Computed values

$\mathrm{Vac_{Ti}}^{×}$ (site 5 of 5) in GeSi$_7$Ti$_6$Zr$_2$ (Cm) (32-atom cell, from the pure elements) was studied in PET-OMat-S (machine-learned potential), where its formation energy equals 3.13 eV.
Within optB86b-vdW, $\mathrm{Vac_{N}}^{×}$ (next to 2 Al and 4 Sc) in AlN$_6$Sc$_4$Y (Cm) (24-atom cell, from the pure elements) (remark: doubtful: it includes the strain energy of another functional's geometry) is found to have a formation energy of 3.58 eV.
Within r2SCAN+rVV10, $\mathrm{Vac_{O}}^{×}$ (site 4 of 8) in MoO$_8$W$_3$ (Cm) (36-atom cell, from the pure elements) (remark: doubtful: it includes the strain energy of another functional's geometry) is found to have a formation energy of 5.08 eV.
$\mathrm{Vac_{Sr}}^{×}$ in AlBaSrZn (R3m) (28-atom cell, from the pure elements) was studied in GGA-PBEsol, where its formation energy equals 1.91 eV.
$\mathrm{Si_{i}}^{×}$ in Si$_6$Sn (C2/m) (42-atom cell, Sn-rich) was studied in PET-OMAD-S (machine-learned potential), where its formation energy equals 3.14 eV.
Within BLYP, $\mathrm{Vac_{Sc}}^{×}$ in IrSc$_3$Te$_2$Y$_3$ (P31m) (27-atom cell, from the pure elements) (remark: doubtful: it includes the strain energy of another functional's geometry) is found to have a formation energy of 0.86 eV.
$\mathrm{Vac_{Cl}}^{×}$ (site 2 of 2) in Cl$_3$K$_2$Tl (Immm) (30-atom cell, from the pure elements) was studied in HSE, where its formation energy equals 3.94 eV.
Within r²SCAN, $\mathrm{As_{Se}}^{×}$ in AsS$_2$SeSn$_4$ (P2/m) (32-atom cell, from the pure elements) is found to have a formation energy of 0.75 eV.